Calculated properties

Crystal  Case  Theory  Remark  Result
gas-phase reaction SnMe3(vinyl) → SnMe3 + vinyl  -  a collision-limit estimate on ωB97M(2)//PBE0-D3(BJ)  not checked against measurements  upper-limit estimate of log10(k∞ / s⁻¹) at T = 200 °C -17.6; upper-limit estimate of log10(k∞ / s⁻¹) at T = 300 °C -11.2; upper-limit estimate of log10(k∞ / s⁻¹) at T = 400 °C -6.8
bare Ru(0001)  C atom (bonded to 3 H and C; C-C 1.52 Å; one of 2 alike) of intact adsorbed AlEt3, coverage 0.99 per nm²  PBEsol ΔSCF on r2SCAN+rVV10 geometries  its lab check passed, but had no case like this; partly dissociated, with a bond stretched by over 18%  C 1s core-level binding energy relative to EF (calibrated against one experimental peak) 284.29 eV